Simulation summary

| compound | symmetry | case | method | remark | result |
|---|---|---|---|---|---|
| SiO2 on 4H-SiC(1-100) | - | O atom (bonded to 3 Si at 1.72 to 1.84 Å; 4.8 Å from the defect's centre; 5.9 Å into the amorphous SiO2 from the other interface) at an O vacancy (charge +2; 4.6 Å into the amorphous SiO2 from the interface) in a stack | HSE06 hybrid DFT | one small model of the interface; atoms move off their sites | IAO-derived net atomic charge q(O) in the ground state -0.86 e |
| cubic Y2O3 | Ia-3 | Zr on Y's site next to a vacancy of Y, charge -1, spin 1/2, on the Y site with 6 O at a mean 2.28 Å and the Y site with 6 O at a mean 2.28 Å, about C1 symmetry, nucleus: O with 4 Y at 2.26 to 2.37 Å, 2.76 Å from the atom with the most spin | r2SCAN on HSE06 geometries | this charge is never the stable one; in a test radical the isotropic part was over 25% off the all-electron value | Fermi contact hyperfine coupling a_iso of ¹⁷O -9.69 MHz; axial component of the ¹⁷O hyperfine tensor, (A∥ − A_iso)/2 -10.8 MHz |
| diamond (C) | - | C_i–As_C center, charge 0, spin 1/2, about Cs symmetry, nucleus: As with 5 C at 1.79 to 2.01 Å, part of the defect, 2.41 Å from the atom with the most spin | HSE06 hybrid DFT | its atoms moved far from the named sites | arsenic-75 quadrupolar coupling constant C_Q -38.5 MHz; nuclear quadrupole coupling asymmetry η 0.37; atomic spin population (Voronoi partitioning) 0.004 electrons; local p-channel spin population (PAW-sphere projection) 0.002 electrons |
| protolytic elimination of HF from RhF6 + CH3SH to form Rh(CH3S)F5 in the gas phase | - | - | ωB97X-D3(BJ) | spin-contaminated; a ground state's spin is unsure; a species has a lower, rearranged form | length of the newly formed Rh–S bond in the first product 2.35 Å; MBO(Rh–S) for the new bond in the first product 0.74; Hirshfeld charge of Rh in the first product 0.81 e |
| wurtzite-phase Al0.67Sc0.33N(0001) layer between two molybdenum (110) contacts held at the same potential | - | 8 cation planes thick, ordered alloy with zigzag chains of the rarer cation, bcc Mo strained to fit the film, single domain, with Si in place of all the outermost cations at its top interface, polarized away from the top interface | r2SCAN+rVV10 | not checked against measurements | average out-of-plane polar cation–anion displacement in the bulk 0.50 Å |
| gaseous Ga(allyl)Me2 | - | name: (allyl)dimethylgallium | G0W0@ωB97X-D3(BJ)//ωB97X-D3(BJ) | not checked against measurements | negative of the energy of occupied level 2 relative to vacuum, counted from the highest, degenerate levels grouped 9.8 eV; negative of the energy of occupied level 3 relative to vacuum, counted from the highest, degenerate levels grouped 10.8 eV; negative of the energy of occupied level 4 relative to vacuum, counted from the highest, degenerate levels grouped 12.6 eV; negative of the energy of occupied level 5 relative to vacuum, counted from the highest, degenerate levels grouped 13.1 eV; negative of the energy of occupied level 6 relative to vacuum, counted from the highest, degenerate levels grouped 13.7 eV; negative of the energy of occupied level 7 relative to vacuum, counted from the highest, degenerate levels grouped 14.0 eV |
| non-crystalline Ga-Zn oxide of metal composition Ga:Zn = 5:1 | - | Ga atom (bonded to 4 O at 1.78 to 1.89 Å), defect-free, quenched sample 5 | LAK on r2SCAN geometries | such values missed their lab check; a learned potential made the glass | C_Q (e²qQ/h) of ⁷¹Ga -22.4 MHz |
| α-cristobalite SiO2(101) with 4.9 single silanols per nm² | - | reaction O-Y(MeCp)2* + H2O → O-Y(MeCp)(OH)* + MeCpH (co-reactant's ligand exchange; following O-H* + Y(MeCp)3 → O-Y(MeCp)2* + MeCpH; the grafted Y is bonded to one O and one OH of the surface), 1.63 nm² cell | r2SCAN+rVV10 | this method missed its lab check on barriers | intrinsic activation energy (adsorbed state to transition state) 0.87 eV; transition state energy E_TS referenced to the non-interacting reactants -0.15 eV; reverse barrier height measured from the adsorbed product state 0.33 eV |
| adsorbate-free GaN(10-10) | - | band of the symmetric Mo-N stretch of N bonded to three Ga and Mo (mixed with the Ga-N stretch of N bonded to three Ga and Mo; one mode per cell) at the reacting site after the step MoO2Cl2 → MoO2Cl* + Cl*, 1.0 nm² cell | r2SCAN+rVV10 | the product may have lower forms | average length of the stretching bonds 2.009 Å; k_∥ (Cartesian, interatomic, along the bond) 9.7 eV/Å²; contribution of the assigned motion to the band 45 % |
| hafnon (HfSiO4) | - | Ti_Hf–N_O center, charge -1, atom: Hf with 7 O at 2.10 to 2.30 Å and 1 N at 2.25 Å, 2.2 Å from the defect | PBEsol ΔSCF on r2SCAN geometries | such values missed their lab check, which had only other elements; the frozen core may make Hf's shifts 10 to 20% too large | Hf 4f binding energy shift with respect to the pristine bulk -0.58 eV |
| niobium nitride Nb2N | P-31m | oxygen hopping between interstitial positions, in the fastest direction, within the (001) plane | PBEsol + harmonic transition-state theory on rescaled r2SCAN geometries and vibrations | not checked against measurements | log10 of the diffusion coefficient in m²/s at 100 °C -31.4; log10 of the diffusion coefficient in m²/s at 400 °C -20.1; log10 of the diffusion coefficient in m²/s at 800 °C -14.9; apparent activation energy of the diffusion coefficient at 400 °C 1.88 eV; log10 of the diffusion pre-exponential factor D_0 (m²/s) at 400 °C -6.0 |
| gaseous As(OEt)2 | - | name: diethoxoarsenic | binary-encounter-Bethe (BEB) theory on G0W0 levels//ωB97X-D3(BJ) | not checked against measurements | electron-impact ionisation rate coefficient for Maxwellian electrons at kT = 2 eV 5.4e-16 m³/s; electron-impact ionisation rate coefficient for Maxwellian electrons at kT = 3 eV 3.9e-15 m³/s; electron-impact ionisation rate coefficient for Maxwellian electrons at kT = 5 eV 2.5e-14 m³/s; electron-impact ionisation rate coefficient for Maxwellian electrons at kT = 10 eV 1.3e-13 m³/s |
| non-crystalline In-Ga oxide of metal composition In:Ga = 1:2 | - | hydroxyl's O at interstitial H (charge +1) | r2SCAN with half a core hole | such values missed their lab check; a learned potential made the glass; some sites aren't minima in HSE06; some sites include a lasting rearrangement of the glass | E_centroid (O K-edge XAS, 528–548 eV, 1 eV broadening, calibrated to expt. ZnO peak, avg. of the 7 sites bonded to 2 Ga) 540.52 eV; O K-edge XAS centroid (528–548 eV, 1 eV broadening, calibrated to the measured ZnO peak), averaged over the 7 sites bonded to 2 In and 1 Ga 540.22 eV; O K-edge XAS centroid (528–548 eV, 1 eV broadening, calibrated to the measured ZnO peak), averaged over the 10 sites bonded to 1 In and 1 Ga 540.22 eV; O K-edge XAS centroid (528–548 eV, 1 eV broadening, calibrated to the measured ZnO peak), averaged over the 4 sites bonded to 1 In and 2 Ga 540.49 eV; avg. O K-edge XAS ΔE_onset (32 sites, ref. same atom without defect) 1.88 eV; O K-edge absorption onset shift relative to the same atom without the defect, minimum over 32 sites 0.81 eV |
| Cu(111) (clean surface) | - | surface Cu atom (bonded to 9 Cu, and to S of the adsorbate; 0.1 Å above the adsorbate-free surface's top heavy atom) beside intact adsorbed HexSH, coverage 0.67 per nm² | RPBE ΔSCF on r2SCAN+rVV10 geometries | its lab check passed, but had no case like this | Cu 2p3/2 core-level binding energy (CLBE, Fermi-level reference, aligned to one measured peak) 932.83 eV; Cu 2p3/2 BE shift from the substrate signal 0.02 eV |
| h-BN | P63/mmc | Be on B's site next to C on B's site, at the measured lattice, charge -1, spin 1/2, about Cs symmetry, nucleus: B with 3 N at 1.44 to 1.45 Å, 2.47 Å from the atom with the most spin | DD-PBE0 on HSE06 geometries | - | a_iso(¹¹B) 3.04 MHz; ¹¹B anisotropic hyperfine constant b (A∥ = a + 2b) 2.31 MHz; boron-11 quadrupole coupling constant (QCC) 3.46 MHz; atomic spin population (Voronoi partitioning) 0.039 electrons |
| Hf(CH3O)(CH3)* → Hf(CH3)* + CH3O* on Hf/N-terminated HfN(100) | - | - | harmonic transition-state theory on RPBE//rev-vdW-DF2 | - | 200 °C forward rate constant, log10(k/s⁻¹) -5.2; 300 °C forward rate constant, log10(k/s⁻¹) -2.2; 400 °C forward rate constant, log10(k/s⁻¹) -0.1; common logarithm of the rate constant of the back reaction in s⁻¹ per site, at 300 °C and unit coverages 4.7 |
| Ni-terminated δ-Ni2Si(100) (axes b < a < c) precovered with 2.9 PF3 per nm² with adsorbed atomic Si | - | 1.05 nm² cell | rev-vdW-DF2 | this method missed its lab check on clean surfaces | formation energy (reference species: SiH4(g), H2(g)) -0.54 eV |
| amorphous In-Ga-Zn oxide (In:Ga:Zn = 3:2:1) | - | In atom (bonded to 5 O; to 6 O without the defect; 2.69 Å from the defect) at an O vacancy holding two H (charge +2; as one H on metal and a hydroxyl; the missing O was bonded to 2 In, 1 Ga and 1 Zn; nearest metals Zn at 1.8 Å, Ga at 1.9 Å, In at 2.8 Å, In at 2.8 Å and In at 3.2 Å) | HSE06 on r2SCAN geometries | such values missed their lab check, which had only other elements; a learned potential made the glass; the sign means little, as η is near 1 | ¹¹⁵In nuclear quadrupole coupling constant (C_Q) -159 MHz |
| m-ZrO2 | - | Ge_Zr–Al_Zr center, charge 0, spin 1/2, about C1 symmetry, nucleus: Zr with 7 O at 2.03 to 2.29 Å, 2.21 Å from the atom with the most spin | PBEsol on HSE06 geometries | a lower, rearranged state exists; the isotropic part is numerically unsure by about 3 MHz; the isotropic part lacks core polarization | ⁹¹Zr Fermi contact term A_iso 3.08 MHz |
| amorphous indium gallium zinc oxide with an atomic ratio of In:Ga:Zn = 2:3:1 | - | O atom (bonded to 3 Ga; 3.82 Å from the defect) at interstitial H (charge +1; as a hydroxyl; nearest metals Ga at 2.3 Å, Ga at 2.6 Å, In at 2.6 Å, In at 3.0 Å and Ga at 3.0 Å) | r2SCAN meta-GGA | such values missed their lab check; a learned potential made the glass | NQCC C_Q for ¹⁷O 5.08 MHz; asymmetry parameter of the nuclear quadrupole interaction 0.39 |
| sinoite (Si2N2O) | - | V_N–Al_Si center, in its lowest form at each charge | HSE06 hybrid DFT | the pair may not be bound; not checked against measurements | ΔE_form at ε_vol = -1.5% (hydrostatic), q = -2, E_F at VBM 141 meV; ΔE_form at ε_vol = +1.5% (hydrostatic), q = -2, E_F at VBM -141 meV; ΔE_form (-2% biaxial strain, (001) plane, q = -2, E_F at VBM) 597 meV; ΔE_form (+2% biaxial strain, (001) plane, q = -2, E_F at VBM) -625 meV; change in defect formation energy at -1% strain under uniaxial stress along [100], charge state -2, Fermi level at the VBM 109 meV; change in defect formation energy at +1% strain under uniaxial stress along [100], charge state -2, Fermi level at the VBM -128 meV |
| intermetallic NiAl | Pm-3m | H-O pair (interstitial H and O off-centre on a vacant Ni site), CsCl type structure, 108-site supercell | RPBE on rescaled r2SCAN geometries | not checked against measurements; the lone H has another site of nearly the same energy; may include binding to the vacancy beside O | E_bind for the most energetically favourable geometry found (positive if bound) 0.355 eV |
| short-circuited W(110)/HfO2(001)/W(110) capacitor with a polar Pca2_1 film | - | 8 cation planes thick, bcc W strained to fit the film, abrupt single-domain model, polarization counted from cubic fluorite, with 1/2 O added for each outermost cation at its top interface, polarized away from the top interface | TASK on r2SCAN+rVV10 geometries | not checked against measurements | top-interface n-type SBH change from its stoichiometric value 0.19 eV |
| 4H-SiC (space group P6₃mc) with 1.56% of the C atoms replaced by S (7.6×10²⁰ cm⁻³) | - | periodic array of neutral dopants, site beside 4 Si (hexagonal), at the undoped r2SCAN lattice, site symmetry m, no spin-orbit coupling | HSE06 on r2SCAN geometries | not checked against measurements; another form is close in energy, and other methods may prefer it | theoretical mean height above the valence band edge of the impurity band in the forbidden gap 2.32 eV; theoretical onset of the in-gap impurity band (VBM set to zero) 2.02 eV; theoretical top of the impurity band in the band gap, measured from the valence band maximum 2.44 eV; occupancy of the in-gap impurity band 100 %; projection of the in-gap impurity band onto the S atom 3 %; contribution of the atoms neighboring S to the in-gap impurity band 26 % |
| AlH(CH3)2 adsorbed on the Al/Cu-terminated (001) surface of η2-CuAl, indexed with b < c < a | - | - | rev-vdW-DF2 | - | nearest-neighbour Al_ads–Cu_surf distance 2.65 Å; shortest adsorbate-surface Al-Al bond length 2.65 Å; nearest-neighbour C_ads–Al_surf distance 2.21 Å; nearest-neighbour H_ads–Al_surf distance 1.72 Å; longest Al–C bond in the adsorbed species 2.15 Å; length of the Al–H bond in the adsorbed state 1.74 Å |
| non-crystalline In-Ga oxide of metal composition In:Ga = 3:1 | - | O atom (bonded to 4 In at 2.14 to 2.33 Å), defect-free, quenched sample 8 | LAK on r2SCAN geometries | such values missed their lab check; a learned potential made the glass | NQCC C_Q for ¹⁷O 1.12 MHz |
| fluorinated rutile SnO2 (110) facet with 9.3 × 10¹⁴ F atoms/cm² | - | reaction Sn(tfac)2* + F* + Htfac(g) → Sn(tfac)3* + HF(g) (tfac = trifluoroacetylacetonate) at a top Sn atom (originally bonded to 5 O and 1 F), 1.29 nm² cell | RPBE//r2SCAN+rVV10 | not checked against measurements; a state may be metastable; crowded by its periodic images; sensitive to the slab's thickness | reaction energy of the ligand's uptake 0.76 eV |
| non-crystalline Ga-Zn oxide of metal composition Ga:Zn = 2:1 | - | O atom (bonded to 2 Ga and 1 Zn; 2.58 Å from the defect) at an O vacancy holding two H (charge 0; as two H on metals; the missing O was bonded to 2 Ga and 1 Zn; nearest metals Ga at 1.7 Å, Zn at 1.8 Å, Ga at 2.1 Å, Ga at 3.0 Å and Ga at 3.3 Å) | HSE06 on r2SCAN geometries | such values missed their lab check; a learned potential made the glass | NQCC C_Q for ¹⁷O 5.73 MHz |
| the aqueous cleavage of the Si-Si bond of SiF3-SiH3 (a cluster model of silicon) by NH2O⁻ | - | 3 further explicit waters, etchant at 1 mol/L, associative path | LC-ωPBE-D3(BJ)/SMD//B3LYP-D4 | this method missed its lab check | Gibbs free energy barrier at 25 °C (largest rise from the reactants or any preceding minimum) 57.0 kJ/mol; log₁₀(k_TST/s⁻¹) per bond (25 °C, [etchant] = 1 M) 2.8 |
| glassy Ga2O3 | - | H atom (neighbours Ga at 1.59 Å (which has 4 O); nearest O at 2.40 and 2.61 Å) at an O vacancy holding one H (charge -1; as H on metal; the missing O was bonded to 3 Ga; nearest metals Ga at 1.4 Å, Ga at 1.5 Å, Ga at 2.6 Å, Ga at 2.8 Å and Ga at 3.4 Å) | LAK on r2SCAN geometries | such values missed their lab check, which had only other elements; a learned potential made the glass; the structure isn't a minimum in HSE06; metals trap two of the electrons | ²H quadrupolar coupling constant (C_Q) 0.069 MHz; asymmetry parameter of the nuclear quadrupole interaction 0.07 |
| antiparallel bilayer MgI2 sliding from AbC AcB to AbC BaC stacking | - | sites lettered from the bottom, anions in capitals | rev-vdW-DF2 | not checked against measurements | lattice constant (fixed at the monolayer value) 4.154 Å; change in the electrostatic potential step (top vacuum minus bottom vacuum) -16.3 mV; half the magnitude of the change in 2D out-of-plane polarization on switching 0.072 pC/m; 2D elastic coefficient C11 for an individual layer 31.8 N/m; 2D elastic coefficient C12 for an individual layer 8.2 N/m |
| ZrB2 | P6/mmm | dissolved Ag, rich limits set by the pure elements or spontaneous vacancies, ignoring other compounds | RPBE on r2SCAN geometries | the same calculation in r2SCAN missed its lab check; may not be converged with the cell's size; this route is in doubt | activation energy for Zr-vacancy-mediated diffusion at equilibrium under Zr-rich conditions, referenced to the most stable site 11.20 eV; equilibrium activation energy Q for diffusion via Zr vacancies in the B-rich limit, measured from its lowest-energy site 6.54 eV |